First-principles data

amorphous In-Ga oxide (In:Ga = 1:1), O atom (bonded to 2 Ga; to 1 In and 2 Ga without the defect; 1.87 Å from the defect) at an O vacancy with one H 4.3 Å away (charge -1; as H on metal; the missing O was bonded to 1 In and 2 Ga; the metals nearest to the vacant site are Ga at 1.6 Å, Ga at 1.7 Å, In at 1.8 Å, Ga at 2.7 Å and Ga at 4.2 Å) | LAK on r2SCAN geometries (remark: such values missed their lab check; a learned potential made the glass; metals trap two of the electrons, and in HSE06 such forms are almost never as stable as charge +1) | quadrupole coupling C_Q of ¹⁷O -4.64 MHz
non-crystalline In-Ga oxide of metal composition In:Ga = 2:1, O atom (bonded to 3 In and 1 Ga at 1.82 to 2.47 Å), pristine structure from quench run 7 | HSE06 on r2SCAN geometries (remark: such values missed their lab check; a learned potential made the glass) | quadrupole coupling C_Q of ¹⁷O -3.49 MHz
amorphous 3:1:1 indium-gallium-zinc oxide, O atom (bonded to 2 In, 1 Ga and 1 Zn at 2.00 to 2.29 Å), pristine structure from quench run 8 | HSE06 on r2SCAN geometries (remark: such values missed their lab check; a learned potential made the glass) | quadrupole coupling C_Q of ¹⁷O 2.81 MHz
amorphous In-Ga-Zn oxide (In:Ga:Zn = 10:1:1), O atom (bonded to 3 In at 2.03 to 2.17 Å), defect-free, quenched sample 7 | HSE06 on r2SCAN geometries (remark: such values missed their lab check; a learned potential made the glass) | quadrupole coupling C_Q of ¹⁷O 4.35 MHz
amorphous 2:3:1 indium-gallium-zinc oxide, O atom (bonded to 1 In, 2 Ga and 1 Zn; 3.74 Å from the defect) at an O vacancy with one H 5.5 Å away (charge +1; as H on metal; the missing O was bonded to 1 In and 2 Ga; the metals nearest to the vacant site are Ga at 1.8 Å, Ga at 2.1 Å, In at 2.3 Å, Ga at 2.8 Å and Ga at 3.3 Å) | DFT-r2SCAN (remark: such values missed their lab check; a learned potential made the glass) | quadrupole coupling C_Q of ¹⁷O 4.05 MHz | field-gradient asymmetry η 0.60
amorphous Ga-Zn oxide (Ga:Zn = 5:1), O atom (bonded to 2 Ga and 1 Zn; 2.87 Å from the defect) at an O vacancy holding one H (charge -1; as H on metal; the missing O was bonded to 3 Ga; nearest metals Ga at 1.6 Å, Ga at 1.7 Å, Ga at 2.2 Å, Ga at 3.2 Å and Ga at 3.3 Å) | HSE06 on r2SCAN geometries (remark: such values missed their lab check; a learned potential made the glass; metals trap two of the electrons) | quadrupole coupling C_Q of ¹⁷O 5.94 MHz
non-crystalline In-Zn oxide of metal composition In:Zn = 2:1, O atom (bonded to 3 In and 1 Zn; 2.99 Å from the defect) at an O vacancy holding one H (charge +1; as H on metal; the missing O was bonded to 3 In; nearest metals In at 2.0 Å, In at 2.3 Å, In at 2.4 Å, In at 3.1 Å and In at 3.2 Å) | LAK on r2SCAN geometries (remark: such values missed their lab check; a learned potential made the glass; the structure isn't a minimum in HSE06; the sign means little, as η is near 1) | quadrupole coupling C_Q of ¹⁷O 3.21 MHz
non-crystalline In-Zn oxide of metal composition In:Zn = 1:3, O atom (bonded to 2 In and 2 Zn; 3.76 Å from the defect) at interstitial H (charge +1; as a hydroxyl; nearest metals Zn at 2.3 Å, Zn at 2.5 Å, Zn at 2.5 Å, Zn at 2.5 Å and In at 2.6 Å) | DFT-r2SCAN (remark: such values missed their lab check; a learned potential made the glass) | quadrupole coupling C_Q of ¹⁷O -0.94 MHz | field-gradient asymmetry η 0.86